Simulation summary

With RPBE//rev-vdW-DF2, we obtain for the conversion of surface-bound Me-amd and HCOOH into surface-bound HMe-amd and HCOO on ruthenium (0001) (HMe-amd: N,N'-dimethylacetamidine, Me-amd: N,N'-dimethylacetamidinate) an activation barrier from the separately adsorbed reactants of 0.61 eV.